r²SCAN run on cobalt (Co) [Fm-3m], N–N interstitial–interstitial complex, 108-site supercell, 4.31 Å apart, sharing no host neighbours, each N beside 6 Co finished: magnetic moment of N = 0.03 μB